formula & system & theory & remark & result \\
\hline
amorphous Si-O-C network in which 9% of the atoms are C and none are H (model stoichiometry Si42C10O64) & one N2 molecule & rev-vdW-DF2 on r2SCAN+rVV10 geometries & not checked against measurements; the glass is a bond-switching model; for the intact gas, which may also react with the glass & solution energy at the lowest site (from the free gas, negative if bound, median over 5 cells) -0.29 eV \\
clean wurtzite ZnO(10-10) surface & reaction Zn* + GeCl4(g) → [1 Ge in Zn's place, with 2 Cl adsorbed]* + ZnCl2(g) at a top Zn atom (originally bonded to 3 O), 1.34 nm^2 surface supercell & ωB97M-V//r2SCAN+rVV10 & not checked against measurements & reaction energy of the conversion -1.96 eV \\
borophosphosilicate glass with three B and two P to 14 Si (modelled as Si28B6P4O75) & reaction P=O + HF → P(F)-OH of one molecule with one P=O bond, at one 1.46 Å bond picked for a low transition state and for a low product, with the attacked P bonded to 4 O, and the double bond's O to 1 P, with the molecule beside it, before it reacts & r2SCAN+rVV10 & the glass is a bond-switching model & Bader charge of the attacked P 3.75 e; Bader charge of the double bond's O -1.47 e; Bader charge of the molecule's F -0.82 e; Bader charge of the transferred H 0.76 e \\
the gas-phase ligand exchange SiH2I2 + Zn(C2H5)2 → SiHI2CH2CH3 + ZnH(C2H5) & - & PW6B95-D3(BJ)//ωB97X-D3(BJ) & not checked against measurements & reaction enthalpy at 298 K -42.0 kJ/mol \\
Si-O bond breaking by HF2⁻(aq) in SiO2 modeled as a Si(OH)F2-OSi(OH)3 cluster & 3 added explicit waters, c(etchant) = 1 mol/L, along the associative path & B3LYP-D4/C-PCM & this method missed its lab check & Gibbs energy rise at 25 °C (between the two points that set ωB97M-V's barrier) 48.2 kJ/mol \\
adsorbed SiClN(C(CH3)(NCH3))(CH3) on the Si-terminated NiSi2(111) surface & - & rev-vdW-DF2 & - & Si-Cl bond length within the adsorbate 2.10 Å \\
gas-phase dissociative electron attachment e⁻ + Cu(acac)(NCMe) → Cu(acac)⁻ + MeCN & NCMe: acetonitrile, acac: acetylacetonato & B2GP-PLYP-D3(BJ)//ωB97X-D3(BJ) & not checked against measurements & thermochemical threshold energy at 0 K 0.98 eV \\
ferroelectric orthorhombic HfO2 & complex formed by an O monovacancy and F at the O position (V_O–F_O), ground-state configuration along the migration path & DFT (PBEsol) & the pair may not be bound; a rival form or path lies close; not checked against measurements & relaxation volume (charge +3, Fermi level at the valence band top) 2.0 Å³; relaxation volume (charge +3, Fermi level at the conduction band bottom) 7.4 Å³ \\
amorphous Si28B24N54C8H10 cell representing SiBCN with 8 at.% H & reaction B-N + NH3 → B-NH2 + H-N of one molecule with one B-N bond, B–N scission at a site chosen as representative, 1.58 Å bond, target B bound to 3 N, leaving-group N shared by 3 B and 1 Si at 103°, 106° and 136° to the cleaved bond & rev-vdW-DF2 on r2SCAN+rVV10 geometries & the same calculation in r2SCAN+rVV10 missed its lab check on reaction energies; the glass is a bond-switching model; other bonds change too; this glass's gap and easiest reactions may be those of defects & reaction energy (from the free gas and the empty glass, negative if favourable) 0.62 eV \\
amorphous InGaZnO4 (cooled at 270 K/ps) & O atom (neighbours Ga at 1.90 Å (which has 4 O), Zn at 1.97 Å (4 O), In at 2.24 Å (5 O), In at 2.28 Å (6 O)), defect-free, quenched sample 8 & HSE06 ΔSCF on r2SCAN geometries & not checked against measurements; a learned potential made the glass & core-level O 1s binding-energy shift (relative to its element's mean in the defect-free film) 0.71 eV \\
short-circuited capacitor of tetragonal P4mm PbTiO3(001) with VN(001) electrodes & 17 cation planes thick, ending in TiO2, rock-salt VN strained to fit the film, abrupt single-domain model, planes counted from the interface that the polarization points away from & r2SCAN+rVV10 & not checked against measurements; the electrode is strained by up to 5.3% & out-of-plane polar cation-anion offset in cation plane 13 0.27 Å; out-of-plane polar cation-anion offset in cation plane 14 0.33 Å; out-of-plane polar cation-anion offset in cation plane 15 0.23 Å; out-of-plane polar cation-anion offset in cation plane 16 0.28 Å; out-of-plane polar cation-anion offset in cation plane 17 0.13 Å \\
m-Hf0.5Zr0.5O2 (111) slab in vacuum (P21/c, 5 cation layers) & Hf planes alternating with Zr planes, each surface with 4 excess O bound as peroxo species per 49 Å² cell & r2SCAN+rVV10 & not checked against measurements & mean bond length of peroxide O bound to 2 cations (at the face with the higher vacuum level) 2.19 Å; mean Bader charge of peroxide O bound to 2 cations (at the face with the higher vacuum level) -0.66 e; mean bond length of peroxide O bound to 3 cations (at the face with the higher vacuum level) 2.20 Å; mean Bader charge of peroxide O bound to 3 cations (at the face with the higher vacuum level) -0.79 e \\